Calculated properties

formula; symmetry; functional; result
Li6BeSi2; P3m1; PBE; V/N 13 A^3/atom
K2MnF5; P4/mmm; r2SCAN+U; "maximum magnetic moment on an individual atom 3.28 Bohr magnetons; saturation magnetization 0.00 T; energy of the lowest non-ferromagnetic order relative to the ferromagnetic state -48 meV per magnetic atom"